CsBiN (C2/m), P substituting for N, 1 in 8
functional: DFT (r2SCAN)
unit-cell edge length a: 9.802 Å
lattice constant b: 5.397 Å
c: 8.918 Å
mean nearest-neighbor distance dNN of the dopant site: 1.546 Å
volume change per atom: -2.451 %

Cd2Sn2As3Sb (P1)
functional: hybrid DFT (HSE06)
calculated bandgap energy: 0.2 eV

TiVO4 (Pca2_1), Fe substituting for vanadium (Fe_V), 1-in-8 replacement
functional: r²SCAN+rVV10
remark: doubtful: the cells may differ in a second way, such as a distortion that only some of them made, so their differences needn't come from the stated change
calculated width of the largest electronic gap close to EF: 0.949 eV
calculated HOMO-LUMO energy gap ΔEHL: 0.512 eV

Zr3N2 (C2/m), Hf substituting for Zr (HfZr) (site 1 of 2), 1-in-21 replacement
functional: DFT (r2SCAN)
ΔE_sub: 0.2 eV